DFT results

Crystal  System  Functional  Smallest interatomic distance between non-bonded adsorbate Cl and surface S atoms [Å]
SiMe3Cl adsorbed on a free monolayer of MoS2  non-dissociative adsorption, θ = 0.72 nm⁻²  r2SCAN+rVV10  3.63